Computed values

body-centred cubic Mo(110) / melt-quenched TiN / body-centred cubic Mo(110) structure with a TiN thickness near 5 Å, energetically most favorable of 3 small supercell samples, bottom-to-top layer order, in-plane alignment with close-packed rows parallel | PBEsol + Landauer transport (remark: the same calculation in r2SCAN missed its lab check on sharp joins of pure metals; a learned potential made the glass; the film has reacted with the leads) | specific resistance (resistance × area) 2.10 fΩ m² | R̄ 71.6 % | Landauer conductance per unit area 0.3403 ×10¹⁵ S/m²
Σ51 (551)[1-10] symmetric tilt grain boundary in rock-salt TaC | LAK + Landauer transport (remark: the same calculation in r2SCAN missed its lab check on pure metals' clean boundaries) | specific resistance (resistance × area) 0.860 fΩ m² | R̄ 48.6 % | Landauer conductance per unit area 0.5648 ×10¹⁵ S/m²
bcc W(110)/F/bcc W(110) junction with 12.3 F atoms per nm², layers listed bottom to top, close-packed directions aligned | r2SCAN + Landauer transport (remark: this method missed its lab check on sharp joins of pure metals; an idealized interface) | specific resistance (resistance × area) 3.13 fΩ m² | R̄ 71.5 % | Landauer conductance per unit area 0.2284 ×10¹⁵ S/m²
Σ9 (110) twist grain boundary in fcc Rh | r2SCAN + Landauer transport (remark: this method missed its lab check; may not be converged) | specific resistance (resistance × area) 0.412 fΩ m² | R̄ 48.9 % | Landauer conductance per unit area 1.185 ×10¹⁵ S/m²
Ti-terminated rock-salt TiN(111) / bcc W(110) junction, stack given from the bottom up, 9/10 in-plane cell matching, maximum strain 0.9%, parallel close-packed rows | PBEsol with spin–orbit coupling + Landauer transport (remark: the same calculation in r2SCAN missed its lab check on sharp joins of pure metals; an idealized interface) | specific resistance (resistance × area) 1.89 fΩ m² | mean probability of reflection for electrons arriving from the underlying TiN 74.2 % | mean electron reflectance for downward incidence from the upper W 54.7 % | Landauer conductance per unit area 0.3405 ×10¹⁵ S/m²
fcc silver grain boundary (Σ5, symmetric tilt, (310) plane, [001] axis) | PBEsol + Landauer transport (remark: the same calculation in r2SCAN missed its lab check) | specific resistance (resistance × area) 0.159 fΩ m² | R̄ 12.3 % | Landauer conductance per unit area 0.7699 ×10¹⁵ S/m²
Σ57 (227)[1-10] symmetric tilt grain boundary in CsCl-type RuAl | PBEsol + Landauer transport (remark: the same calculation in r2SCAN missed its lab check on pure metals' clean boundaries) | specific resistance (resistance × area) 0.863 fΩ m² | R̄ 53.4 % | Landauer conductance per unit area 0.6188 ×10¹⁵ S/m²
fcc iridium (111) junction with a 4-atomic-plane rock-salt ZrN(001) liner, layers named in order from the bottom, domain matching 5:3:5 in surface cells, strain within 1.8%, close-packed rows offset in azimuth by 14° then 14° relative to the preceding layer, two leads crystallographically aligned | r2SCAN + Landauer transport (remark: this method missed its lab check on sharp joins of pure metals; an idealized interface) | specific resistance (resistance × area) 23.0 fΩ m² | R̄ 97.8 % | Landauer conductance per unit area 0.04246 ×10¹⁵ S/m²
(21-34) twin boundary in WC-type WC | LAK + Landauer transport (remark: the same calculation in r2SCAN missed its lab check on pure metals' clean boundaries) | specific resistance (resistance × area) 10.0 fΩ m² | R̄ 67.6 % | Landauer conductance per unit area 0.06758 ×10¹⁵ S/m²
Mo (bcc)–TaSi₂ (C40) heterojunction with (110)/(0001) interface planes, lower crystal first, 11:4 ratio of surface cells, max. strain 2.2%, 11° between close-packed directions of adjacent crystals | PBEsol with spin–orbit coupling + Landauer transport (remark: the same calculation in r2SCAN missed its lab check on sharp joins of pure metals; an idealized interface) | specific resistance (resistance × area) 2.40 fΩ m² | R̄ (incident from bottom Mo) 80.2 % | mean electron reflection probability, upper TaSi₂ side 31.7 % | Landauer conductance per unit area 0.2327 ×10¹⁵ S/m²
Σ33 (441)[1-10] symmetric tilt grain boundary in fcc Ir | PBEsol + Landauer transport (remark: the same calculation in r2SCAN missed its lab check; may include another fault beside the boundary) | specific resistance (resistance × area) 0.634 fΩ m² | R̄ 56.1 % | Landauer conductance per unit area 0.8852 ×10¹⁵ S/m²
(11-26)[1-100] symmetric tilt grain boundary of hcp Ru | LAK + Landauer transport (remark: the same calculation in r2SCAN missed its lab check) | specific resistance (resistance × area) 0.575 fΩ m² | R̄ 50.4 % | Landauer conductance per unit area 0.8765 ×10¹⁵ S/m²